Task: estimate the HSE06 (partly with r2SCAN force constants) + T-matrix and Boltzmann transport result for Fe on Ga's site in ZnInGaO4 (R3m) (ordered model, neutral, 5 unpaired electrons, 1e20 defects/cm³) (remark: the same calculation in r2SCAN missed its lab check; leaves out scattering by the defect's spin or reorientation; the real, disordered material conducts heat much less well).
Answer: mean rate of pure mass-difference scattering of phonons by defects at 1.5 THz 0.020 ns⁻¹

Task: estimate the PBEsol (partly with r2SCAN force constants) + T-matrix and Boltzmann transport result for Nb on Si's site in 4H-SiC (P63mc) (4H polytype, quasi-cubic (k) Si site, charge -1, 2 unpaired electrons, no free-carrier scattering, 1e20 defects/cm³) (remark: the same calculation in r2SCAN missed its lab check on dopants that give free carriers; leaves out scattering by the defect's spin or reorientation; rough, as its electronic state depends on the k-points; sensitive to a small gap between the defect's levels).
Answer: mean rate of pure mass-difference scattering of phonons by defects at 2 THz 0.54 ns⁻¹, mean rate of pure mass-difference scattering of phonons by defects at 3 THz 3.8 ns⁻¹, mean rate of pure mass-difference scattering of phonons by defects at 4 THz 21 ns⁻¹, mean rate of pure mass-difference scattering of phonons by defects at 6 THz 290 ns⁻¹, mean rate of pure mass-difference scattering of phonons by defects at 8 THz 77 ns⁻¹ and mean rate of pure mass-difference scattering of phonons by defects at 12 THz 58 ns⁻¹

Task: estimate the r2SCAN + T-matrix and Boltzmann transport result for a niobium dopant on a gallium site in monoclinic Ga2O3 (octahedral Ga site, charge +1, 1 unpaired electron, no free-carrier scattering, 1e20 defects/cm³) (remark: this method missed its lab check on dopants that give free carriers; leaves out scattering by the defect's spin or reorientation).
Answer: mean rate of pure mass-difference scattering of phonons by defects at 1.5 THz 0.052 ns⁻¹, mean rate of pure mass-difference scattering of phonons by defects at 2 THz 0.21 ns⁻¹, mean rate of pure mass-difference scattering of phonons by defects at 3 THz 1.4 ns⁻¹, mean rate of pure mass-difference scattering of phonons by defects at 4 THz 8.2 ns⁻¹ and mean rate of pure mass-difference scattering of phonons by defects at 6 THz 6.0 ns⁻¹

Q: What does HSE06 (partly with r2SCAN force constants) + T-matrix and Boltzmann transport give for a lanthanum dopant on a boron site in zinc-blende BP (F-43m) (charge +1, 1 unpaired electron, La relaxed off the site, no free-carrier scattering, 1e20 defects/cm³) (remark: the same calculation in r2SCAN missed its lab check on dopants that give free carriers; leaves out scattering by the defect's spin or reorientation; rough, as its electronic state depends on the k-points)?
A: The mean rate of pure mass-difference scattering of phonons by defects at 1.5 THz is 0.73 ns⁻¹, the mean rate of pure mass-difference scattering of phonons by defects at 2 THz is 2.9 ns⁻¹, the mean rate of pure mass-difference scattering of phonons by defects at 3 THz is 35 ns⁻¹, the mean rate of pure mass-difference scattering of phonons by defects at 4 THz is 540 ns⁻¹, the mean rate of pure mass-difference scattering of phonons by defects at 6 THz is 100 ns⁻¹ and the mean rate of pure mass-difference scattering of phonons by defects at 8 THz is 74 ns⁻¹.

Q: What does HSE06 (partly with r2SCAN force constants) + T-matrix and Boltzmann transport give for a zirconium dopant on a gallium site in zinc-blende GaAs (F-43m) (neutral, 1 unpaired electron, 1e20 defects/cm³) (remark: the same calculation in r2SCAN missed its lab check; leaves out scattering by the defect's spin or reorientation; from a small supercell, whose images affect the defect strongly)?
A: The mean rate of pure mass-difference scattering of phonons by defects at 0.5 THz is 0.0010 ns⁻¹, the mean rate of pure mass-difference scattering of phonons by defects at 1 THz is 0.021 ns⁻¹, the mean rate of pure mass-difference scattering of phonons by defects at 1.5 THz is 0.18 ns⁻¹, the mean rate of pure mass-difference scattering of phonons by defects at 2 THz is 1.8 ns⁻¹, the mean rate of pure mass-difference scattering of phonons by defects at 3 THz is 3.1 ns⁻¹ and the mean rate of pure mass-difference scattering of phonons by defects at 4 THz is 0.51 ns⁻¹.

Task: estimate the HSE06 (partly with r2SCAN force constants) + T-matrix and Boltzmann transport result for Mn on Zn's site in wurtzite ZnO (P63mc) (neutral, 5 unpaired electrons, 1e20 defects/cm³) (remark: the same calculation in r2SCAN missed its lab check; leaves out scattering by the defect's spin or reorientation).
Answer: mean rate of pure mass-difference scattering of phonons by defects at 1.5 THz 0.021 ns⁻¹, mean rate of pure mass-difference scattering of phonons by defects at 2 THz 0.073 ns⁻¹, mean rate of pure mass-difference scattering of phonons by defects at 3 THz 0.89 ns⁻¹ and mean rate of pure mass-difference scattering of phonons by defects at 4 THz 2.1 ns⁻¹

Q: What does r2SCAN + T-matrix and Boltzmann transport give for an arsenic dopant on an oxygen site in α-Al2O3 (R-3c) (neutral, 1 unpaired electron, 1e20 defects/cm³) (remark: this method missed its lab check; leaves out scattering by the defect's spin or reorientation)?
A: The mean rate of pure mass-difference scattering of phonons by defects at 2 THz is 0.39 ns⁻¹, the mean rate of pure mass-difference scattering of phonons by defects at 3 THz is 2.7 ns⁻¹, the mean rate of pure mass-difference scattering of phonons by defects at 4 THz is 14 ns⁻¹, the mean rate of pure mass-difference scattering of phonons by defects at 6 THz is 130 ns⁻¹, the mean rate of pure mass-difference scattering of phonons by defects at 8 THz is 70 ns⁻¹ and the mean rate of pure mass-difference scattering of phonons by defects at 12 THz is 30 ns⁻¹.